Computed values

## HfTiCN [R3m]
r²SCAN results
atomic volume: 11 Å³ per atom

## trigonal TiCrAs₂ [No. 164]
r²SCAN results
net magnetization: 0.0 μ_B/atom

## tetragonal Fe₅Ir₄ [No. 139], niobium dissolved at low concentration
r²SCAN results
Nb solution energy E_sol: -0.83 eV
E_sol(Nb) at the solubility limit: 1.06 eV
V(cell with one Nb solute) − V(pristine cell): 6.1 Å3

## Dy3CoGe3 [C2/m]
r²SCAN results
bulk modulus B_0: 91 GPa

## rhombohedral Bi₃Sb [No. 160]
r²SCAN+D4 results
ρ: 8.97 g/cm^3
formation energy with respect to competing phases: 9 meV atom⁻¹
density of states at the Fermi level: 0.06 per eV per atom

## rhombohedral Li₆AuTl [No. 166]
r²SCAN+rVV10 results
ρ: 5.56 g/cm^3
formation energy with respect to competing phases: 9 meV atom⁻¹
E_coh: 2.28 eV per atom
density of states at the Fermi level: 0.33 per eV per atom

## rhombohedral TmBiTe₃ [No. 160]
HSE06+D3 results
remark: 4f moments left out
net magnetization: 0.0 μ_B/atom

## body-centered cubic gold, (211) surface
BEEF-vdW, on RPBE's structures results
E_ads of COOH (BEEF-vdW): 0.01 eV
ΔΔE_ads(COOH − HCOO) calculated with BEEF-vdW: 0.37 eV
E_ads of HCOO (BEEF-vdW): -0.36 eV

## triclinic Sr₁₆Cu₇WO₂₈ [No. 1]
r²SCAN+U results
remark: the magnetic order is undecided
net magnetization: 0.0 μ_B/atom

## double perovskite Ba2MgWO6 [Fm-3m]
r²SCAN+U results
ρ: 7.19 g/cm^3
formation energy with respect to competing phases: -54 meV atom⁻¹

## tetragonal ThSiTe [No. 139]
r²SCAN+rVV10 results
net magnetization: 0.0 μ_B/atom

## yavapaiite-type BaGe(PO₄)₂ [No. 12], (101) surface
r²SCAN results
surface energy γ: 0.8 J/m²